monoclinic SrCaTi2F10 (C2, #5) by DFT (PBEsol) => K_0 71 GPa